We ran DD-RSH-CAM on a Bi dopant on a Zn site in Mg1 Se2 Zn1 (P-4m2, #115) (an ordered alloy) (remark: this charge state isn't settled) and found that its distance from the Bi atom to its nearest neighbour, Se (charge +2) is 2.71 Å and its displacement of the Bi atom from the lattice site (charge +2) is 0.02 Å.